Simulation summary

Task: estimate the PET-OMAD-S (machine-learned potential) result for neutral Rh_Ca in Ca₂RhZn₃ (space group R3̄m) (24-atom cell, chemical potentials of the pure elements).
Answer: formation enthalpy 0.32 eV

Q: What does EAM (force field) give for Co2Cu2Ni3 (space group P-1)?
A: The volume per atom is 11.2 Å³ per atom.

Q: What does DFT-r2SCAN give for Pt_Ir in IrSn₂ (space group Fm3̄m) (substituted fraction x = 1/8)?
A: The substitutional energy is -0.66 eV.

Q: What does MACE-MPA-0 (machine-learned potential) give for a ScFe₄P₂(001) slab (space group P4₂/mnm) (7.0 Å slab)?
A: The surface energy γ is 2.03 J/m^2.

Task: estimate the vdW-DF2 result for a (112̄0) slab of BaPdAs (approximately 9 Å thick, with Co on the outermost Pd sites).
Answer: density of electronic states g(E) within roughly 0.2 eV on either side of the Fermi level 0.869 states/eV per atom, spin polarization P close to the Fermi level -19.38 % and largest on-site spin moment 1.462 μB

Task: estimate the TM result for Sb_Ta in L12 TaRh₃ (space group Pm3̄m) (substituted fraction x = 1/8).
Answer: substitutional energy 0.90 eV

Q: What does DFT-r2SCAN give for Na2LiTeF (space group P4/mmm) (remark: doubtful: the cell and its end members may not have kept one structure)?
A: The formation energy referenced to the Pm3̄m phases of Na₃TeF and Li₃TeF is 36.67 meV per atom.

Q: What does DFT-PBEsol give for a (001) slab of NiHfAs₂ (~13 Å thick, indexed on the ordered crystal's axes, outermost As replaced by Sb)?
A: The mean nearest-neighbour (NN) spacing is 2.476 Å, the out-of-plane distance between the outermost atoms is 12.41 Å and the distance from a substituted site to the nearest host atom in the film is 2.585 Å.